When P$_{Si}$-C$_{Si}$ in β-silicon nitride (P6$_{3}$/m, no. 176) is calculated with DFT (r2SCAN), the lowest calculated energy vs. the NN pair (charge +1, separation 3.89 Å) is 0.36 eV.
When Al on Hf's site next to La on Hf's site in monoclinic HfO2 (P21/c) is calculated with DFT (r2SCAN), the lowest calculated energy vs. the NN pair (charge -2, separation 4.54 Å) is 0.58 eV.
We ran DFT (r2SCAN) on Sn$_{Si}$-C$_{Si}$ in Si (silicon) and found that its lowest calculated energy vs. the NN pair (charge 0, separation 3.85 Å) is 0.24 eV, its lowest calculated energy vs. the NN pair (charge 0, separation 4.52 Å) is 0.36 eV and its lowest calculated energy vs. the NN pair (charge 0, separation 5.45 Å) is 0.32 eV.
We ran DFT (r2SCAN) on B on Ga's site next to a vacancy of Ga in wurtzite GaN (P63mc) (remark: B_Ga–v_Ga can rearrange into a lower defect) and found that its lowest calculated energy vs. the NN pair (charge -3, separation 4.5 Å) is 0.33 eV.
When v$_{O}$-Na$_{Mg}$ in MgO (magnesium oxide) is calculated with DFT (r2SCAN), the lowest calculated energy vs. the NN pair (charge +1, separation 3.64 Å) is 0.60 eV and the lowest calculated energy vs. the NN pair (charge +1, separation 4.7 Å) is 0.47 eV.
We ran DFT (r2SCAN) on Mg on Al's site next to Sc on Al's site in wurtzite AlN (P63mc) and found that its lowest calculated energy vs. the NN pair (charge -1, separation 4.37 Å) is -0.02 eV.
When Zn$_{Ga}$-Mg$_{Ga}$ in GaAs (gallium arsenide) is calculated with DFT (r2SCAN), the lowest calculated energy vs. the NN pair (charge -2, separation 5.67 Å) is -0.10 eV.
When Ga on Si's site next to Ti on Si's site in 4H-SiC (P63mc) is calculated with DFT (r2SCAN), the lowest calculated energy vs. the NN pair (charge -1, separation 4.36 Å) is 0.04 eV.
We ran DFT (r2SCAN) on La on Zr's site next to a vacancy of O in monoclinic ZrO2 (P21/c) and found that its lowest calculated energy vs. the NN pair (charge +1, separation 4.91 Å) is 0.98 eV and its lowest calculated energy vs. the NN pair (charge +1, separation 5.02 Å) is 0.92 eV.
When Zn$_{Sn}$-In$_{Sn}$ in rutile tin dioxide (P4$_{2}$/mnm, no. 136) is calculated with DFT (r2SCAN), the lowest calculated energy vs. the NN pair (charge -3, separation 4.76 Å) is -0.29 eV.
When S$_{O}$-Mg$_{Zn}$ in ZnO (zinc oxide) is calculated with DFT (r2SCAN), the lowest calculated energy vs. the NN pair (charge 0, separation 3.23 Å) is -0.36 eV, the lowest calculated energy vs. the NN pair (charge 0, separation 3.79 Å) is -0.33 eV and the lowest calculated energy vs. the NN pair (charge 0, separation 4.57 Å) is -0.31 eV.
We ran DFT (r2SCAN) on Zn$_{Al}$-Ca$_{Al}$ in sapphire (alumina) and found that its lowest calculated energy vs. the NN pair (charge -2, separation 3.85 Å) is -0.22 eV.